compound & space group & system & method & remark & ⁶⁹Ga principal hyperfine coupling constant (smallest in magnitude) [MHz] & ⁶⁹Ga principal hyperfine coupling constant (second largest in magnitude) [MHz] & gallium-69 hyperfine parameter along the principal axis of strongest coupling [MHz] \\
\hline
beta-Ga2O3 & C2/m & vacancy of O next to a vacancy of O, charge +1, spin 1/2, on the O site with 3 Ga at a mean 1.91 Å and the O site with 3 Ga at a mean 1.87 Å, about C1 symmetry, nucleus: Ga with 5 O at 1.90 to 2.03 Å, 3.42 Å from the atom with the most spin & HSE06 hybrid DFT & this charge is never the stable one; the isotropic part lacks core polarization & 41.1 & 41.5 & 55.8 \\
wurtzite GaN & P63mc & Li on Ga's site next to interstitial H, charge +1, spin 1, about Cs symmetry, nucleus: Ga with 4 N at 1.93 to 1.95 Å, 1.95 Å from the atom with the most spin, mean of 2 alike, the lower in isotropic coupling's size of 2 such & HSE06 hybrid DFT & the isotropic part lacks core polarization & -49.4 & -51.1 & -51.9 \\